RPBE//rev-vdW-DF2 predicts that Al(CH3)3 adsorbed on Al-terminated θ-CuAl2(001) precovered with 2.2 Me-amd per nm² (1.83 nm² cell, Me-amd: N,N'-dimethylacetamidinate) (remark: the same calculation in rev-vdW-DF2 missed its lab check on clean surfaces; the layer has a lower arrangement that the search missed; the clean surface's cell may differ in width) has a shift in adsorption energy vs. the clean surface (positive if weaker) of 0.70 eV.
r²SCAN ΔSCF on r²SCAN+rVV10 geometries gives a surface Ru atom (bonded to O and 9 Ru, and to N of the adsorbate; 1.0 Å below the adsorbate-free surface's top heavy atom; one of 2 alike) beside intact adsorbed Mo(NtBu)2(NMe2)2 on Ru(0001) with a quarter monolayer of atomic oxygen adsorbed at hcp hollows in a (2×2) arrangement (coverage 0.57 × 10¹⁴ cm⁻²) (remark: its lab check passed, but had no case like this) a BE(Ru 3d5/2) relative to the Fermi edge with single-line experimental calibration of 280.12 eV, a Ru 3d5/2 chemical shift referenced to the substrate's own Ru 3d5/2 line of 0.13 eV, an initial-state contribution to the substrate-referenced ruthenium 3d5/2 binding-energy shift of 0.21 eV and a screening component of the substrate-referenced ruthenium 3d5/2 binding-energy shift of -0.08 eV.
HSE06 ΔSCF predicts that a Si atom (bonded to 4 O at 1.60 to 1.64 Å; 6.0 Å from the defect's centre; 3.5 Å into the amorphous SiO2 from the interface) at interstitial H (charge +1; 0.1 Å into the amorphous SiO2 from the interface) in a stack of nitrided SiO2 on 4H-SiC(11-20) (remark: atoms' shifts narrowly missed their lab check; one small model of the interface; the frozen core made Si's shifts 12% too large in test molecules; includes this model's interface dipole) has a Si 2p BE shift (reference: mean peak position inside defect-free 4H-SiC) of 3.27 eV.
r²SCAN on r²SCAN+rVV10 geometries predicts that intact adsorbed W(NtBu)2(NMe2)2 on bare TiSi<sub>2</sub> (001) substrate (C54 phase) (coverage 0.64 × 10¹⁴ cm⁻²) (remark: the thin slab distorts; the surface is metastable, as it has a lower form; partly dissociated, with a bond stretched by over 18%; a bond of the surface opens) has a work function of the adsorbate-covered surface of 3.51 eV.
rev-vdW-DF2 predicts that decomposition of Si<sub>2</sub>H<sub>6</sub>* to SiH<sub>3</sub>SiH<sub>2</sub>* + H* on Ru/Si-terminated RuSi(110) in the CsCl structure type, preloaded with 14.4 Si/nm² (A = 0.97 nm²) (remark: not checked against measurements; the surface itself rearranges) has a reaction energy for separately adsorbed reactants and products of -0.46 eV.
HSE06 hybrid DFT predicts that near-interface Zn_Al in an a-Al<sub>2</sub>O<sub>3</sub>/a-In<sub>3</sub>GaZn<sub>2</sub>O<sub>8</sub> stack (interface 1, depth 0.3 Å into a-In<sub>3</sub>GaZn<sub>2</sub>O<sub>8</sub>, 5 oxygen neighbors) (remark: one site in one model) has a net spin magnetic moment in charge state +1 of 0.00 μB, a nearest-neighbor distance of the Zn atom, to O, charge state +1 of 1.965 Å and an IAO-based partial atomic charge on Zn at total charge +1 of 1.54 e.
r²SCAN molecular dynamics predicts that the recoil ejection of SiCl(OH) from the surface of rearranged amorphous SiO<sub>2</sub> with OH, then modified by adding 1.4 HCl per nm² (SiCl(OH) with 2 Si-O bonds to the surface given 17.84 eV of translational energy straight out along the normal, its Si starting 2.65 Å under the highest atom, single run in a 1.45 nm² cell at 0 K) (remark: may be off, as the trajectory didn't conserve energy well; a learned potential made the glass) has an increase in potential energy at t = 8.22 fs of 2.33 eV, an increase in potential energy at t = 16.79 fs of 5.17 eV, an increase in potential energy at t = 28.77 fs of 8.12 eV, an increase in potential energy at t = 43.65 fs of 10.65 eV, an increase in potential energy at t = 64.61 fs of 12.58 eV and an increase in potential energy at t = 108.78 fs of 12.79 eV.
PBEsol ΔSCF on r²SCAN+rVV10 geometries predicts that a C atom (in CO; bonded to O, and to Pt of the surface) of the adsorbed product of the step Ru(dmbd)(CO)3 → Ru(dmbd)(CO)2* + CO* (dmbd = 2,3-dimethylbutadiene) on Pt(111)-(2×2) with 0.25 ML of O in fcc sites (coverage 0.94 × 10¹⁴ cm⁻²) (remark: its lab check passed, but had no case like this; the program warned about the relaxation's electronic state; the product may have lower forms) has a BE(C 1s) relative to the Fermi edge with single-line experimental calibration of 286.66 eV.
rev-vdW-DF2 predicts that 3-atom Ti cluster on clean Si(100), p(2×2) asymmetric-dimer reconstruction (best structure from the search, no reaction with the substrate) (remark: the same calculation in r2SCAN+rVV10 missed its lab check; may include a change of the surface itself; an atom lies within the surface; the intact adatom is only metastable; rests on an intact structure that is metastable against reacting with the surface; the flat form isn't level) has an average adatom–adatom binding energy per atom of the cluster, isolated-adatom reference (positive = attractive) of -0.20 eV and a dissociation energy for loss of one atom as an isolated adatom of 0.40 eV.
ωB97M-V/SMD//B3LYP-D4 gives aqueous Si-N acid hydrolysis of SiF<sub>3</sub>-N(SiH<sub>3</sub>)<sub>2</sub> (SiN cluster model) with H<sub>3</sub>O⁺ (no additional explicit waters, 1 M etchant, associative pathway) (remark: this method missed its lab check; with so few waters the barrier may be far off; ωB97M-V's Si-N barriers are far below those from measured etch rates) an effective activation Gibbs energy at 25 °C (maximum rise above the lowest preceding minimum, reactants included) of 93.8 kJ/mol, a log10 of the Eyring rate constant per bond (s⁻¹) at 25 °C and 1 M etchant of -3.6 and a log_10 of the second-order transition-state theory rate constant per bond in M⁻¹ s⁻¹ (25 °C, dilute limit) of -3.6.
HSE06 hybrid DFT predicts that an Al–Ti defect pair (AlSi–TiHf) in hafnon (HfO<sub>4</sub>Si) (ground-state structure at each charge state q) (remark: not checked against measurements) has a V<sub>rel</sub> (q = 0) of -1.6 Å^3.
r²SCAN+rVV10 predicts that an unsupported (011) nanosheet comprising 8 cationic layers of m-Hf<sub>0.5</sub>Zr<sub>0.5</sub>O<sub>2</sub> (P21/c) (alternating Hf and Zr planes, 1 HF adsorbed per 38 Å² cell on each surface) (remark: not checked against measurements; sensitive to the arrangement of H) has an interlayer separation Δz between cation planes 1 and 2 (plane 1 on the higher-vacuum-level side) of 1.415 Å, an interlayer separation Δz between cation planes 2 and 3 (plane 1 on the higher-vacuum-level side) of 2.206 Å, an interlayer separation Δz between cation planes 3 and 4 (plane 1 on the higher-vacuum-level side) of 1.517 Å, an interlayer separation Δz between cation planes 4 and 5 (plane 1 on the higher-vacuum-level side) of 2.163 Å, an interlayer separation Δz between cation planes 5 and 6 (plane 1 on the higher-vacuum-level side) of 1.518 Å and an interlayer separation Δz between cation planes 6 and 7 (plane 1 on the higher-vacuum-level side) of 2.202 Å.
TASK predicts that interstitial hydrogen near the interface between Al<sub>2</sub>O<sub>3</sub> and Ge(001) (5.8 Å into the amorphous Al2O3 from interface 2, the lower (001) face of Ge against Al2O3, bonded to 1 O at charge +1, bonded to 2 Al at charge -1) (remark: one site in one model; one charge is only metastable; includes a wider rearrangement of the stack; its depth differs with its charge; the same calculation in HSE06 missed its lab check) has a (+1/-1) charge transition level above the Ge VBM of 1.53 eV.
r2SCAN meta-GGA gives Au<sub>i</sub> migration in NiSi<sub>2</sub> (nickel silicide) (space group Fm-3m) a Bader charge on Au at the saddle point of -1.17 e, a local magnetic moment on Au in the transition state of 0.01 μB, a V<sub>rel</sub> (saddle point) of 26.7 Å^3, a shortest Au–Si separation in the transition-state geometry of 2.30 Å and a shortest Au–Ni separation in the transition-state geometry of 2.46 Å.
r²SCAN+rVV10 gives the reaction Pd(C2H5)2* → Pd vacancy + Pd(C2H5)2(g) at a top Pd atom (originally bonded to 4 Cl) on α-PdCl<sub>2</sub>, (110) surface (cell area 1.55 nm²) (remark: not checked against measurements; a state may be metastable) an energy cost of releasing the etch product from the surface into the gas phase of 3.62 eV.
DD-RSH-CAM predicts that Ru on Al's site in InAl3As4 (space group P-43m) (an ordered alloy) (remark: less sure for a partly filled d or f shell) has an E(+/0) - E<sub>VBM</sub> of 0.66 eV, an E<sub>CBM</sub> - E(+/0) of 1.60 eV, an E(0/-) - E<sub>VBM</sub> of 1.35 eV, an E<sub>CBM</sub> - E(0/-) of 0.91 eV, an E(-/2-) - E<sub>VBM</sub> of 1.80 eV and an E<sub>CBM</sub> - E(-/2-) of 0.45 eV.